compound	space group	system	measured	theory	remark	result
orthorhombic Pd5Cu2Sb	Fmmm	-	-	r2SCAN+SOC	-	density of states within about 0.4 eV of the Fermi energy 0.482 states/eV per atom
monoclinic TaMoS3Te	P2/m	substitutional Sb on the Mo site, 1 of 4 replaced	-	rVV10	-	ΔE_sub 3.46 eV
B1 HoSb	-	-	ordered moment 9.3 μB (for Ho)	PBEsol	-	density of states within about 0.2 eV of the Fermi energy 8.827 states/eV per atom; ⟨vF⟩ 0.318 10⁵ m/s; degree of spin polarisation around EF -96.48 %; highest spin magnetic moment among all atomic sites 3.609 μB
(110)-oriented triclinic K3BiO4 surface	P-1	7.6 Å thick	-	r2SCAN	-	computed lowest direct band-gap energy E_dir 1.756 eV
cubic Hf3Si	Pm-3n	-	-	MS1	-	density of states within about 0.4 eV of the Fermi energy 1.036 states/eV per atom
LiCu2TaS4	P-42m	-	-	LMBJ	doubtful	harmonic average of the effective mass of holes over crystal directions 1.156 m_0
(10-10)-oriented trigonal Zr4CN3 surface	P-3m1	13.8 Å thick	-	PBEsol	-	surface formation energy 2.50 J/m²
tetragonal PtIn6	P4/mmm	neutral In monovacancy (site 1 of 3), 28-atom supercell	-	HSE06	-	density of states within about 0.4 eV of the Fermi energy 0.409 states/eV per atom
(110)-oriented tetragonal Mg4GaSn5 surface	P4/mmm	9.4 Å thick	-	r2SCAN	doubtful	density of states within about 0.2 eV of the Fermi energy 0.319 states/eV per atom
tetragonal Ni2Cu2Al3	I4mm	-	-	HSE06	-	computed bandgap 0.00 eV
trigonal CsMnVCl6	P312	-	-	r2SCAN	-	cell parameter a 6.398 Å; cell length c 7.865 Å
kotulskite (PdTe)	P63/mmc	-	-	rev-vdW-DF2	doubtful	density of states within about 0.4 eV of the Fermi energy 0.455 states/eV per atom